DFT results

| Crystal | Symmetry | Case | Functional | Remark | Isotropic ¹⁷⁷Hf hyperfine coupling a [MHz] | Axial ¹⁷⁷Hf hyperfine coupling b (A∥ = a + 2b) [MHz] |
|---|---|---|---|---|---|---|
| monoclinic HfO2 | P21/c | Rh on Hf's site, charge +1, spin 1, about C1 symmetry, nucleus: Hf with 7 O at 2.02 to 2.30 Å, 3.45 Å from the atom with the most spin | r2SCAN on HSE06 geometries | hardly checked against measurements for such a metal; the isotropic part lacks core polarization | 4.72 | 0.68 |